Computed values

| formula | system | method | remark | result |
|---|---|---|---|---|
| hydroxylated α-Al2O3(0001), with 15.3 bridging OH per nm² | surface O atom (bonded to H and Al, and to Mo of the adsorbate; donating an H bond to O; 0.5 Å above the adsorbate-free surface's top heavy atom) beside intact adsorbed MoF6, coverage 0.73 per nm² | HSE06 ΔSCF on r2SCAN+rVV10 geometries | its lab check passed, but had no case like this; a bond of the surface opens; less sure, as electrons probably drifted into a level that the hole pulls down | O 1s core ionization energy (relative to the vacuum level of the surface with no adsorbate, calibrated using one experimental peak) 536.40 eV; O 1s chemical shift referenced to the substrate's own O 1s line 2.24 eV |
| hydroxylated m-HfO₂(-111) with terminal and bridging OH coverages of 2.3 and 2.3 nm⁻² | surface O atom (bonded to 2 H and 2 Hf; donating an H bond to O; 0.5 Å below the adsorbate-free surface's top heavy atom) beside reacted SOCl2 (split into ClOS (on Hf and O) and Cl (on Hf)), surface coverage 0.76 nm⁻² | r2SCAN ΔSCF on r2SCAN+rVV10 geometries | its lab check passed, but had no case like this; other products may be lower | O 1s core ionization energy (relative to the vacuum level of the surface with no adsorbate, calibrated using one experimental peak) 539.56 eV; O 1s chemical shift referenced to the substrate's own O 1s line 4.35 eV; initial-state contribution to the O 1s core-level shift relative to the substrate peak 2.75 eV; final-state term of ΔEB(O 1s) relative to the substrate peak 1.60 eV |